r²SCAN+rVV10 predicts that hydrogen in an interstitial position (H$_\text{i}$) in MgZnTe$_{2}$ (space group I$\bar{4}$2d) has a binding energy of a single interstitial H atom of -1.84 eV, a change in cell volume induced by one extra hydrogen atom of 2.0 Å^3 and a change in the cell's net magnetic moment due to a single hydrogen interstitial of 1 μ_B.